First-principles data

At the ωB97M-V//r2SCAN+rVV10 level, the ligand transfer F* + SiBr4 → Br* + SiFBr3, which hands Br to a top Mg atom (originally bonded to 5 F) on (110) MgF<sub>2</sub> (1.58 nm² cell) (remark: r2SCAN+rVV10 missed its lab check on barriers; a more strongly bound state lies off this path) shows an effective activation energy E<sub>a</sub>,eff (largest uphill climb from any state to a later one, desorption included) of 0.66 eV. At the RPBE//r2SCAN+rVV10 level, the ligand transfer F* + SiI4 → I* + SiFI3, which hands I to a top Hf atom (originally bonded to 6 F) on HfF4(100) (1.52 nm² cell) (remark: r2SCAN+rVV10 missed its lab check on barriers; the product has a lower form) shows an effective activation energy E<sub>a</sub>,eff (largest uphill climb from any state to a later one, desorption included) of 1.97 eV. At the ωB97M-V//r2SCAN+rVV10 level, the reaction O-AlMeCl* + H2O + H2O → O-AlCl(OH)* + CH4 + H2O (co-reactant's ligand exchange; following O-H* + AlMe2Cl → O-AlMeCl* + CH4; the grafted Al is bonded to one O and one OH of the surface) on α-cristobalite SiO<sub>2</sub>(101) terminated by 4.9 non-geminal single silanol groups per nm² (1.63 nm² cell) (remark: r2SCAN+rVV10 missed its lab check on barriers; the path ends above the lowest product, and the step's own rise may be far lower) shows a maximum uphill energy along the full pathway through desorption, from any state to any later one of 1.70 eV. According to HSE06-D3(BJ)//r2SCAN+rVV10, the etch step *Ga + *AsH2 + HBr(g) → *Ga-Br + AsH3(g) (HBr turning AsH2 into AsH3, with its Br going to Ga; once the site has reacted with 2 HBr) on pristine In<sub>0.5</sub>Ga<sub>0.5</sub>As(110) (1.46 nm² cell) (remark: not checked against measurements; a better way to the gas may need less; a higher saddle may lie on the way; a lower path may exist; includes a rearrangement after desorption; the alloy is an ordered stand-in) has a largest forward energy span between any two states of the reaction profile, including desorption of 1.01 eV.